Computed values

compound  space group  system  functional  theoretical electronic band gap [eV]
CoNi  P-3m1  -  r2SCAN  0.0
MgCu₂SiSSe₃  Cm  ε_biax = -0.8% in the (001) plane  SCAN+rVV10  1.4